Crystal, Symmetry, Theory, Calculated largest energy gap near the Fermi level [eV], Calculated HOMO-LUMO gap [eV]
cubic hafnium pyrovanadate, "Pa-3, cubic", HSEsol, 4.246, 4.246